Computed values

LC-ωPBE-D3(BJ)/SMD//B3LYP-D4 run on hydrolysis of the Si–O bond in the SiO2 cluster model SiF3-OSiH3 by H2O in aqueous solution, no extra explicit waters, [etchant] = 1 mol/L, by an associative mechanism (remark: this method missed its lab check) finished: Gibbs energy of the product complex relative to the separated reactants (25 °C) = 22.5 kJ/mol
ωB97M-V/SMD//B3LYP-D4 run on silicon nitride wet-etch step in which H2O cleaves the Si-N bond of the model cluster SiF3-NHSi(NH2)3 in aqueous solution, model with 3 extra explicit waters, reacting associatively in pure water (remark: this method missed its lab check) finished: Gibbs energy of the product complex relative to the separated reactants (25 °C) = -49.8 kJ/mol
PBE0-D3(BJ)/SMD//B3LYP-D4 run on HF attack on an In(OH)2(H2O)-AsH2 cluster representing InAs with In–As bond rupture in aqueous medium, plus 6 explicit H2O, etchant conc. 1 M, route beginning with attachment of the incoming group to the metal (remark: this method missed its lab check; includes the metal's uptake of water; the metal may hold too few waters) finished: Gibbs energy of the product complex relative to the separated reactants (25 °C) = 12.8 kJ/mol
r²SCAN-D4/SMD//B3LYP-D4 run on HF-assisted hydrolysis of the Si-F bond of Si(SiH3)3-F (cluster model of halogen-etched Si) in water, 3 additional explicit H₂O, etchant at 1 mol L⁻¹, associative reaction path (remark: this method missed its lab check) finished: Gibbs energy of the product complex relative to the separated reactants (25 °C) = 29.1 kJ/mol
ωB97M-V/SMD//B3LYP-D4 run on rupture of the Si-N bond of SiF3-N(SiH3)2 (cluster model of silicon nitride) in aqueous solution by H2O2 with its O-O bond kept, 3 additional explicit H₂O, etchant at 1 mol L⁻¹, associative reaction path (remark: this method missed its lab check) finished: Gibbs energy of the product complex relative to the separated reactants (25 °C) = 1.7 kJ/mol
PBE0-D3(BJ)/SMD//B3LYP-D4 run on the aqueous cleavage of the Si-H bond of SiH(GeH3)(OH)-H (a cluster model of SiGe) by OH⁻, 3 further explicit waters, etchant at 1 mol/L, associative path (remark: this method missed its lab check) finished: Gibbs energy of the product complex relative to the separated reactants (25 °C) = -79.8 kJ/mol
PBE0-D3(BJ)/SMD//B3LYP-D4 run on the aqueous cleavage of the Si-O bond of Si(OH)F2-OH by H3PO4 with H3O⁺, 3 further explicit waters, etchant at 1 mol/L, its parts already together, associative path (remark: this method missed its lab check) finished: Gibbs energy of the product complex relative to the separated reactants (25 °C) = 24.2 kJ/mol
ωB97M-V/C-PCM//B3LYP-D4 run on Ge-Ge scission by OH⁻(aq) (Ge model cluster: Ge(GeH3)(OH)2-GeH3), 4 additional explicit H₂O, etchant at 1 mol L⁻¹, associative reaction path (remark: this method missed its lab check) finished: Gibbs energy of the product complex relative to the separated reactants (25 °C) = -0.5 kJ/mol
LC-ωPBE-D3(BJ)/SMD//B3LYP-D4 run on aqueous-phase scission of the silicon–oxygen bond in Si(OSiH3)2(OH)-OH (a molecular model for SiO2) by the H2PO4⁻ ion, 3 additional explicit H₂O, etchant at 1 mol L⁻¹, associative reaction path (remark: this method missed its lab check) finished: Gibbs energy of the product complex relative to the separated reactants (25 °C) = 4.1 kJ/mol